When C on O's site with added H near the interface of amorphous SiO2 on amorphous InGaZnO4 (model 2) (6.6 Å into the amorphous InGaZnO4 from interface 1) is calculated with TASK (remark: one site in one model; a metastable level in HSE06; includes a wider rearrangement of the stack; the same calculation in HSE06 missed its lab check), the ε(+2/+1) − E_VBM, a-InGaZnO4 is 1.37 eV.